DFT results

Compound & System & Method & Remark & net spin within the atom's Voronoi cell [electrons] & Spin-up minus spin-down s occupation in the atom's PAW sphere [electrons] & Np↑ − Np↓ in the atom's PAW sphere [electrons] & Atomic d spin population ρd (PAW sphere) [electrons] \\
\hline
diamond cubic Si & substitutional Mn dopant (Mn_{Si}), charge -1, spin 2, about Cs symmetry, nucleus: Si with 3 Si at 2.33 Å and 1 Mn at 2.43 Å, 2.43 Å from the atom with the most spin & HSE & may be spin-contaminated & 0.009 & -0.008 & -0.018 & 0.006 \\